r²SCAN predicts that the Pd-In compound Pd2In3 (P-3m1) ((0001) biaxial strain, ε = -0.8%) (remark: doubtful: the k-mesh, or the interpolation on it, may be too coarse) has a strain energy per atom of 1.244 meV/atom and an average in-plane stress (tensile positive) of -1.404 GPa.